Computed values

| Compound | Symmetry | Functional | Remark | Formation energy from the elements [eV atom⁻¹] |
|---|---|---|---|---|
| Se6TaTe2W3 | P-6m2 | PET-OMat-S (machine-learned potential) | doubtful: it includes the strain energy of another functional's geometry | -0.4 |
| Fe5Hf | F-43m | LDA | - | -0.2 |